Simulation summary

Task: estimate the ωB97X-D3(BJ) result for gaseous NiI2⁺ (doublet, rearranged, cation of: nickel diiodide) (remark: the ion may have a lower form).
Answer: minimum Ni-I distance 2.561 Å and I–Ni–I valence angle 63 deg